Calculated properties

[DFT (PBEsol)] sinoite (disilicon dinitride oxide), C at an interstitial site (C_i), minimum-energy geometry along the jump path (remark: a rival form or path lies close; not checked against measurements): lowest principal value of the elastic dipole (positive if it expands the crystal) (charge 0) = 2.4 eV, middle principal value of the elastic dipole (positive if it expands the crystal) (charge 0) = 5.6 eV, highest principal value of the elastic dipole (positive if it expands the crystal) (charge 0) = 9.6 eV
[PBEsol ΔSCF on r2SCAN+rVV10 geometries] pristine copper (111) substrate, O atom (bonded to C and Al, and to Cu of the surface; one of 2 alike) of intact adsorbed Al(OMe)3, surface coverage 1.14 nm⁻² (remark: not checked against measurements): core-level O 1s binding-energy shift (relative to O bonded to C and Al in gaseous Al(OMe)3, after adding the adsorbate-free surface's work function) = -1.56 eV
[ωB97M-V/SMD//B3LYP-D4] HF attack on a SiF3-Ge(GeH3)3 cluster representing SiGe with Si–Ge bond rupture in aqueous medium, associative pathway, 3 additional explicit waters, etchant concentration 1 mol/L (remark: this method missed its lab check; in ωB97M-V/SMD it lies below a neighboring minimum, so is no barrier from that side): Gibbs energy of the first transition state relative to the separated reactants (Si-F forms and H transfer, 25 °C) = 30.8 kJ/mol
[r2SCAN+rVV10] Na2Si2O5 glass, one N2 molecule, at one cell's bottleneck, in a ring of 2 Na, 4 Si and 6 O atoms, centred 2.23 Å from the nearest atom of the undisturbed glass, closest contact N to Na 2.44 Å, at the transition state (remark: a learned potential made the glass): harmonic wavenumber of the guest with the glass held still (highest mode) = 2480 cm-1, harmonic wavenumber of the guest with the glass held still (2nd highest mode) = 350 cm-1, harmonic wavenumber of the guest with the glass held still (3rd highest mode) = 310 cm-1, harmonic wavenumber of the guest with the glass held still (4th highest mode) = 210 cm-1, harmonic wavenumber of the guest with the glass held still (5th highest mode) = 160 cm-1
[r2SCAN+rVV10] one Mg atom on suspended single-layer 1H-MoSe2 with a vacancy cluster of one Mo plus three nearest-neighbour Se atoms, cut from the top face, relaxed adsorption geometry, approach from above, periodic sheet of 77 atoms: highest filled level relative to the vacuum (on the atom's side) = -5.38 eV, lowest empty level relative to the vacuum (on the atom's side) = -4.78 eV
[ωB97M-V/SMD//B3LYP-D4] aqueous scission of the silicon–nitrogen bond in SiF3-NHCH3 (a molecular model for SiCN) by HF in the presence of H3O⁺, explicit solvation by 3 extra waters, 1 molar etchant in preassociated form, associative channel, distinct from the lowest channel identified (remark: this method missed its lab check; ωB97M-V's Si-N barriers are far below those from measured etch rates): Gibbs energy barrier at 25 °C (largest rise from the reactants or any minimum reached first) = 72.6 kJ/mol
[DFT (PBEsol)] Ru (P63/mmc), randomly placed Ge atoms on Ru sites, 6.2 per 100 lattice sites: root-mean-square displacement of the atoms from their lattice sites = 0.04 Å, largest principal strain against the perfect crystal at equal volume (in any cell, uncertain by up to 2 points) = 0.3 %
[DFT (PBEsol)] hcp Co (P63/mmc), W migration by the vacancy mechanism, path: the lowest for long-range travel, on Co's site, paired with a vacancy of Co (remark: the same calculation in RPBE missed its lab check): lowest principal value of the saddle's elastic dipole less the ground state's orientation average (positive if it expands the crystal) = -3.0 eV, middle principal value of the saddle's elastic dipole less the ground state's orientation average (positive if it expands the crystal) = 2.2 eV, highest principal value of the saddle's elastic dipole less the ground state's orientation average (positive if it expands the crystal) = 6.0 eV
[r2SCAN+rVV10] Ru(EtCp)2 adsorbed on bare GaN(10-10), coverage 0.55 per nm², intact (remark: partly dissociated, with a bond stretched by over 18%): shortest bond from adsorbate Ru to surface Ga = 2.52 Å, shortest bond from adsorbate C to surface N = 1.48 Å, largest change in Ru-C bond length on adsorption = 0.574 Å, largest change in C-C bond length on adsorption = 0.093 Å, largest change in C-H bond length on adsorption = 0.059 Å
[RPBE//rev-vdW-DF2] cyclo[CH(SiCl)CHCHCHCH]* → (Cp)* + SiCl* on the Sc/Si-terminated ScSi(010) surface (axes c < a < b) (remark: the path may rise further; only an estimate, as no saddle converged): activation barrier from the adsorbed reactant = 0.58 eV
[HSE06 ΔSCF on r2SCAN+rVV10 geometries] a-HfO2 (6.7 F/nm²), Cl atom (bonded to 2 Hf of the surface) of reacted Si2Cl6 (split into Cl5FSi2 (with F from the slab, on Hf) and Cl (on Hf)), surface coverage 0.84 nm⁻² (remark: not checked against measurements; one small patch, and a learned potential made the glass; the surface is metastable, as it has a lower form; other products may be lower): core-level Cl 2p3/2 binding-energy shift (relative to Cl bonded to Si in gaseous Si2Cl6) = -1.86 eV
[HSE06 hybrid DFT] anatase titanium dioxide, Sc substituting for Ti (ScTi): distance from the Sc atom to its nearest neighbour, O (charge +1) = 2.01 Å, displacement of the Sc atom from the lattice site (charge +1) = 0.10 Å